DFT results

Calculations on trigonal CdLiO$_2$Rb in P3m1 with MS-PBEl (remark: doubtful: the cell isn't fully relaxed) yield a volume of 16.2 Å³ per atom. Calculations on orthorhombic K$_4$Li$_2$Na$_2$Se$_3$Te in Fmm2 with PBEsol yield a calculated band gap of 2.22 eV. Calculations on rhombohedral H$_2$NaPtRb in R3m with PBEsol yield an energy of formation of -0.20 eV per atom. With PET-OMat-S (machine-learned potential), we obtain for NiCo2Sn2 in P3m1 a volume of 15.7 Å³ per atom. Calculations on tetragonal Ag$_2$CuFe in P4/mmm with PBEsol yield a volume of 14.1 Å³ per atom. With LDA, we obtain for trigonal CZn$_2$ in P$\bar{3}$m1 a lowest optical phonon at the zone centre (negative if imaginary) of 164.0 cm⁻¹. Calculations on PbSi3 in Fmm2 with mBEEF yield a density of states within about 0.2 eV of the Fermi level of 0.021 states/eV per atom. With AK13, we obtain for trigonal Ag$_2$CaSe$_2$ in P$\bar{3}$m1 a hole mass (harmonic mean over directions) of 0.792 m_e. Calculations on Cr3Si-type Nb$_3$Pt with PBEsol+DMFT yield a largest lasting moment of a d shell in the paramagnet of 0.149 μB, a largest instantaneous moment of a d shell of 1.737 μB and a mass enhancement of the quasiparticles of 1.126. Calculations on monoclinic As$_3$Cd$_2$Ge$_2$P in C2 with PBEsol (remark: without LO-TO splitting) yield a top optical phonon of 350 cm⁻¹. Calculations on TaWSe3Te in P3m1 with rVV10 yield a volume of 23.4 Å³ per atom. Calculations on ZnSbAs2 in Cm with r²SCAN yield a lowest optical phonon at the zone centre (negative if imaginary) of 61.01 cm⁻¹. Calculations on Ba3Sr3As2PBr3 in Cm with PBEsol (remark: without LO-TO splitting) yield a top optical phonon of 215 cm⁻¹. Calculations on monoclinic HfSn$_2$TiZr$_4$ in C2/m with r²SCAN yield a volume of 21.5 Å³ per atom. Calculations on monoclinic AlGa$_4$InN$_4$PSb in Cm with r2SCAN+SOC yield a volume of 15.2 Å³ per atom. With r2SCAN+D3(BJ), we obtain for trigonal S2 Se2 W1 Zr1 in P3m1 (on the lattice of WVS2Se2) a density of states within about 0.2 eV of the Fermi level of 0.229 states/eV per atom. With PBEsol+D3, we obtain for beta-gallium monosulfide a lowest optical phonon at the zone centre (negative if imaginary) of 29.58 cm⁻¹. With HISS, we obtain for monoclinic Al$_5$AsGaP$_5$ in Cm ((001) biaxial strain, ε = -2%) a calculated smallest direct gap of 2.594 eV. Calculations on cubic Ca$_3$GeO$_5$ in P$\bar{4}$3m with SevenNet-l3i5 (machine-learned potential) yield a shear modulus (Hill average) of 24.71 GPa, a Young's modulus (Hill average) of 68.03 GPa, an elastic constant C11 of 116.0 GPa, an elastic constant C12 of 79.69 GPa, an elastic constant C44 of 30.36 GPa and a Poisson's ratio (Hill average) of 0.377. Calculations on tetragonal Au$_2$LaSi$_2$ in I4/mmm with vdW-DF-cx yield a density of states within about 0.2 eV of the Fermi level of 0.277 states/eV per atom. With HSE06, we obtain for orthorhombic AlGa$_3$Sb$_4$ in Amm2 a longest distance from Ga to its first shell of neighbours of 2.663 Å. With TASK, we obtain for tetragonal O$_6$SbScSr$_2$ in I4/m (biaxially strained by +1.6% in the (110) plane, cell otherwise fixed) a calculated band gap of 4.63 eV. With optB88-vdW, we obtain for cubic AsRhTi in F$\bar{4}$3m (remark: without LO-TO splitting) a top optical phonon of 240 cm⁻¹. Calculations on tetragonal O$_2$PbSr in P4mm with LDA (remark: doubtful: the cell and its end members may not have kept one structure) yield an energy of mixing from PbO and SrO in the P4/nmm structure of -2.959 meV/atom. Calculations on monoclinic Br$_6$Ca$_2$Pb in C2/m with HSE06+D3(BJ) (remark: doubtful) yield a mean electron mass of 0.79 electron masses. Calculations on orthorhombic Hg$_3$SeTe$_3$Zn in Pmm2 with PET-MAD-S 1.6+D3(BJ) (machine-learned potential) (remark: without LO-TO splitting) yield a top optical phonon of 189 cm⁻¹. Calculations on titanium(IV) oxide-B (under uniaxial strain of +1.5% in the [001] direction, other dimensions fixed) with HISS yield a calculated band gap of 5.08 eV. As measured, TiO2 (TiO2 (B), C2/m) has a band gap of 3.0 eV (n-type). Calculations on rhombohedral aluminium nitride in R3m with r²SCAN yield a lattice constant a of 3.094 Å, a lattice constant c of 37.65 Å, a density of 3.271 g/cm³, a mean distance to the nearest neighbour of 1.889 Å, a shortest distance from N to its first shell of neighbours of 1.887 Å and a longest distance from N to its first shell of neighbours of 1.898 Å. Measurements on AlN (P63mc) find a density of 3.257 g/cm³. Calculations on orthorhombic CGe$_5$Si$_2$ in Pmm2 with PBEsol yield a calculated band gap of 0.00 eV. With r2SCAN+D4, we obtain for T′-La2CuO4 in I4/mmm (+2% biaxial strain in the (110) plane) a calculated band gap of 0.00 eV. With PBEsol, we obtain for CsRb3Au2Bi2 in Pm a shear modulus (Hill average) of 5.36 GPa, a Young's modulus (Hill average) of 14.25 GPa, a highest zone-centre vibration of the computed cell of 150.5 cm⁻¹, a Poisson's ratio (Hill average) of 0.329, a longitudinal speed of sound in a polycrystal of 1.821 km/s and a transverse speed of sound in a polycrystal of 0.919 km/s. With LDA, we obtain for trigonal Cl$_6$InMgTl in P312 a volume of 26.7 Å³ per atom.